Calculations on Pt on Ge's site in rutile GeO2 in P42/mnm (charge +1, spin 1/2, about D2h symmetry, nucleus: Ge with 6 O at 1.87 to 1.93 Å, 3.47 Å from the atom with the most spin, mean of 4 alike) with DD-PBE0 on HSE06 geometries (remark: the isotropic part lacks core polarization) yield an isotropic ⁷³Ge hyperfine coupling a of 0.69 MHz and an axial ⁷³Ge hyperfine coupling b (A∥ = a + 2b) of -0.03 MHz.

Calculations on Ti_i in diamond-cubic germanium (at the measured lattice, charge +2, spin 1, about C3v symmetry, nucleus: Ge with 4 Ge at 2.44 to 2.45 Å, 6.18 Å from the atom with the most spin, mean of 3 alike) with HSE06 (remark: the isotropic part lacks core polarization) yield an isotropic ⁷³Ge hyperfine coupling a of -1.31 MHz and an axial ⁷³Ge hyperfine coupling b (A∥ = a + 2b) of -0.06 MHz.